Computed values

compound	space group	functional	theoretical band gap Eg [eV]
orthorhombic BaBr2	-	HSE06@PBE	5.34
CuIn5O8	F-43m, No. 216	PBEsol+U	0.00
Al2As5BGaTl	R3m, No. 160	HSEsol	0.00
MgO10Si4Zn	Amm2, No. 38	PBEsol	3.57